First-principles data

crystal & case & functional & remark & shift of the metal/oxide barrier for electrons (positive toward higher effective work function) [eV] \\
\hline
F on N's site in a stack of monoclinic HfO2(010) between TiN(001) electrodes & in the electrode's outer plane at interface 1, at a site bonded to 5 Ti, 9.4×10¹³ per cm² & r2SCAN & one site in one model; only its sign was checked against measurements & -0.12 \\
an N vacancy in a stack of amorphous Al2O3 between TiN(001) electrodes with 5.2 more O per nm² & 4.3 Å inside the electrode from interface 1, at a site bonded to 6 Ti, 8.6×10¹³ per cm² & LAK & one site in one model; only its sign was checked against measurements & -0.02 \\
oxygen vacancy in a stack of (010)-oriented monoclinic ZrO2 between two TiN(001) electrodes & d = 2.0 Å from the electrode's outermost plane, interface 1, 1 Ti + 2 Zr coordination, 9.2×10¹³ cm^-2 & LAK & one site in one model; only its sign was checked against measurements & -0.05 \\
interstitial F in a stack of amorphous HfO2 between Pt(111) electrodes & 1.9 Å from the electrode's outer plane at interface 1, 9.9×10¹³ per cm² & r2SCAN & one site in one model; only metastable here; only its sign was checked against measurements & 0.06 \\